ωB97M-V/SMD//B3LYP-D4 with no outer waters gives the [SrCl(H2O)7]⁺ cation in water (singlet, square-antiprismatic coordination) an IAO charge on Sr of 1.77 e, a Cl ligand charge (IAO) of -0.86 e, an average IAO charge per water ligand of 0.01 e and an IAO charge on the most positive H of 0.425 e.
ωB97M-V/SMD//B3LYP-D4 with no outer waters predicts that [Sr(C2O4)(H2O)6] dissolved in water (square antiprismatic, singlet, ligand bound by 2 carboxyl O; ligand, in any protonation state: oxalate) has an IAO charge on Sr of 1.77 e, an intrinsic atomic orbital charge on the oxalate ligand of -1.92 e, an average IAO charge per water ligand of 0.02 e and an IAO charge on the most positive H of 0.422 e.